{"formula": "amorphous oxide of In and Ga in the atomic ratio 3:1", "case": "In atom (with a share of the trapped electrons; neighbours O at 2.12, 2.18, 2.18, 2.30 and 2.45 Å; nearest metal Ga at 3.12 Å; 2.07 Å from the defect) at an O vacancy (charge 0; the missing O was bonded to 2 In and 1 Ga; nearest metals In at 1.9 Å, In at 2.1 Å, Ga at 2.1 Å, In at 3.4 Å and In at 3.5 Å)", "xc": "HSE06 ΔSCF on r2SCAN geometries", "remark": "not checked against measurements; a learned potential made the glass; it may ionize in a larger cell", "In 3d XPS binding energy shift vs. the mean over In atoms in the defect-free film [eV]": -0.33}